Calculated properties

[HSE06] ReB (Pnma, No. 62): calculated electronic band gap = 0.00 eV
[HSE06] HfOSe (P4/nmm, No. 129), cell parameters taken from HfOS: calculated electronic band gap = 1.24 eV
[mBEEF] Sr3Zn3BiAs2H3 (R3), at 7.5 GPa: calculated electronic band gap = 1.39 eV
[rVV10] GaTeCl (P21/m, No. 11): calculated electronic band gap = 0.70 eV
[GW (G₀W₀@HSE06)] K2BiIO6 (Fm-3m, No. 225): calculated electronic band gap = 3.11 eV
[HSE06] LaAuS2 (P21/m, No. 11), +3.6% strain along [100], no Poisson relaxation: calculated electronic band gap = 2.34 eV
[revM06] NaHg2GaTe4 (I-42m, No. 121): calculated electronic band gap = 2.13 eV
[HSE06] NiPtSn2 (P-3m1, No. 164), cell parameters taken from NiPtBi2: calculated electronic band gap = 0.00 eV
[WC] BaSrAl2Ga2O8 (P-3, No. 147), +0.5% isotropic strain within the (0001) plane: calculated electronic band gap = 3.44 eV
[HSE06] Rb2MnCl5Br (I4mm, No. 107): calculated electronic band gap = 1.53 eV
[PBEsol0] SiF4 (I-43m), at 6 GPa: calculated electronic band gap = 11.12 eV
[LDA] LiTiRhPb (F-43m): calculated electronic band gap = 1.06 eV
[mBEEF] rhombohedral WS2, under 0.5 GPa: calculated electronic band gap = 1.23 eV; vs expt.: WS2 (3R, R3m) at ambient pressure: optical gap = 2.07 eV
[rMS-RPBEl] InGa2PSb2 (P3m1, No. 156): calculated electronic band gap = 0.00 eV
[HSE06] L13 Pt3Cu: calculated electronic band gap = 0.00 eV
[HISS] Li2InAlS2Se2 (P1, No. 1): calculated electronic band gap = 4.08 eV
[HISS] LaCd2 (P6/mmm, No. 191): calculated electronic band gap = 0.00 eV
[HSE06] Cs2PtH2 (I4/mmm, No. 139): calculated electronic band gap = 2.33 eV
[r2SCAN+rVV10] HfCuZn6 (P4/mmm): calculated electronic band gap = 0.00 eV
[r2SCAN+D3(BJ)] Ca5VO6 (C2/m, No. 12), +2% strain along [010], no Poisson relaxation (remark: not the ground state): calculated electronic band gap = 1.44 eV
[LDA] In3AlN4 (Pm, No. 6): calculated electronic band gap = 0.39 eV
[r2SCAN] Zn3SSe2 (P3m1): calculated electronic band gap = 1.95 eV
[B3LYP] In2AlAs3 (Imm2), on the lattice of In2AlP3: calculated electronic band gap = 2.04 eV
[DD-r2SCANH] Ba2GaTaO6 (Fm-3m): calculated electronic band gap = 6.38 eV
[AM05] MgSiF6 (R-3, No. 148): calculated electronic band gap = 7.47 eV
[HSE06] CsNa2RhCl6 (R-3, No. 148), under 6 GPa: calculated electronic band gap = 3.71 eV
[HSE06] K2NiF4-type Ca2SiO4 (I4/mmm, No. 139), +2.4% strain along [110], no Poisson relaxation: calculated electronic band gap = 6.17 eV
[HSE06+D3(BJ)] SbN2Se2 (C2/m): calculated electronic band gap = 0.00 eV
[HSE06] Cu2ZnSnSeTe3 (Cm, No. 8) (remark: doubtful): calculated electronic band gap = 0.57 eV
[HISS] Ni8B3C (P422, No. 89): calculated electronic band gap = 0.00 eV
[PBEsol] Hg4Zn3Se2Te5 (R3m), +0.8% biaxial strain in the (11-20) plane: calculated electronic band gap = 0.00 eV
[evGW0@r2SCAN] Be2SnSiAs4 (I-4, No. 82), (110) in-plane biaxial strain of +1.6%, no out-of-plane cell relaxation: calculated electronic band gap = 1.34 eV